Computed values

Compound	Case	Functional	Remark	Result
M-phase (P21/c) ZrO2 (-111) film with 5 layers of metal ions and vacuum on both sides	3 HCl adsorbed on each surface per 44 Å² cell	r2SCAN+rVV10	not checked against measurements	cation layer 1 effective coordination number (layers numbered from the surface, mean of top and bottom) 6.6; cation layer 2 effective coordination number (layers numbered from the surface, mean of top and bottom) 6.7; cation layer 3 effective coordination number (layers numbered from the surface, mean of top and bottom) 6.7
a free-standing (100) film of 8 cation layers cut from rock salt (Fm-3m) MgO	2×2 cell, with 2 H2O taken up on each face per 35 Å² cell	r2SCAN+rVV10	not checked against measurements	cation layer 1 effective coordination number (layers numbered from the surface, mean of top and bottom) 5.5; cation layer 2 effective coordination number (layers numbered from the surface, mean of top and bottom) 6.0; cation layer 3 effective coordination number (layers numbered from the surface, mean of top and bottom) 6.0; cation layer 4 effective coordination number (layers numbered from the surface, mean of top and bottom) 6.0